Task: estimate the r²SCAN+rVV10 result for the Nb_Ge defect in triclinic Ge4SeS3 [#2] (an ordered alloy, on the 2i site with 3 S neighbours at a mean 2.44 Å).
Answer: Bader charge on Nb for defect charge state q = +2 1.71 e, Bader charge on Nb for defect charge state q = +1 1.54 e, Bader charge on Nb for defect charge state q = 0 1.35 e, Bader charge on Nb for defect charge state q = -1 1.29 e and Bader charge on Nb for defect charge state q = -2 1.24 e

Q: What does r2SCAN give for the Nb_Mg defect in normal spinel magnesium aluminate (remark: may be far off, from a poor partition)?
A: The Bader charge on Nb for defect charge state q = +3 is 2.79 e, the Bader charge on Nb for defect charge state q = +2 is 2.42 e, the Bader charge on Nb for defect charge state q = +1 is 1.99 e, the Bader charge on Nb for defect charge state q = 0 is 1.45 e and the Bader charge on Nb for defect charge state q = -2 is 0.56 e.